transition-state theory on rev-vdW-DF2//r2SCAN+rVV10 run on monoclinic HfO2(-111) with hydroxyl coverages of 2.3 OH/nm² (terminal) and 2.3 OH/nm² (bridging), reaction O-H* + Si2Cl6 → O-Si(SiCl3)Cl2* + HCl (first ligand exchange; SiCl3 = trichlorosilyl), slab model with a 1.31 nm² lateral cell (remark: r2SCAN+rVV10 missed its lab check on barriers; a higher saddle may lie on the way; the saddle may be that of another motion) finished: log10 of the rate constant of crossing the barrier in s⁻¹ (from an intermediate, 100 °C) = 4.3, log10 of the rate constant of crossing the barrier in s⁻¹ (from an intermediate, 200 °C) = 6.2, log10 of the rate constant of crossing the barrier in s⁻¹ (from an intermediate, 300 °C) = 7.5, log10 of the rate constant of crossing the barrier in s⁻¹ (from an intermediate, 400 °C) = 8.3
transition-state theory on ωB97M-V//r2SCAN+rVV10 run on amorphous SiO2 film surface with an areal OH density of 4.1/nm², HfCl4 adsorbed on a full inhibitor layer of 1,2,4-triazole (bound by triazole + OH* → C2H2N3* + H2O; 3.4 per nm²), less one molecule per cell,, 1.45 nm² surface unit cell, gas-phase pressure of 10 Pa (remark: not checked against measurements; one patch of a glass that a learned potential made; the slab has a lower form; with estimated vibrations) finished: log10 of the equilibrium fractional coverage by the intact molecule, ignoring reactions (250 °C) = 0.0
DD-PBE0 on HSE06 geometries run on β-Si3N4 in P63/m, Al on Si's site next to interstitial O, charge 0, spin 1/2, about C1 symmetry, nucleus: Si with 4 N at 1.71 to 1.81 Å, 2.67 Å from the atom with the most spin (remark: the isotropic part lacks core polarization) finished: isotropic ²⁹Si hyperfine coupling a = -21.4 MHz, axial ²⁹Si hyperfine coupling b (A∥ = a + 2b) = -2.74 MHz
DFT-r2SCAN run on a-InGaZnO4 cooled at a rate of 270 × 10¹² K/s, Ga atom (bonded to 5 O; 2.81 Å from the defect) at interstitial H (charge +1; as a hydroxyl; nearest metals In at 2.6 Å, In at 2.7 Å, In at 2.8 Å, Ga at 2.8 Å and Zn at 2.9 Å) (remark: such values missed their lab check; a learned potential made the glass; includes a lasting rearrangement of the glass) finished: quadrupole coupling C_Q of ⁷¹Ga = -26.4 MHz, field-gradient asymmetry η = 0.34
r2SCAN+rVV10 run on otherwise H-covered Si(001)-2×1, with its top layer of Ge, band of the wag of H bonded to B and Ge (mixed with the rock of BH2 bonded to two Ge; twist of BH2 bonded to two Ge; one mode per cell) at the reacting site after the step B2H6(g) → BH3* + BH3(g) (at the two atoms of one dimer (bare Ge and bare Ge)), computational cell 2.4 nm² in area (remark: the product may have lower forms) finished: harmonic wavenumber = 424 cm-1, harmonic wavenumber with D in place of H = 313 cm-1
LAK + Landauer transport run on bcc-Mo Σ19 (116)[1-10] symmetric tilt grain boundary containing H, interstitially segregated, 1.63 solute atoms per square nanometre (remark: the same calculation in r2SCAN missed its lab check on pure metals' clean boundaries; may not be converged) finished: specific resistance added to the clean boundary's = -0.026 fΩ m², specific resistance = 0.871 fΩ m², mean electron reflection probability = 50.9 %, Landauer conductance per area = 0.5845 ×10¹⁵ S/m²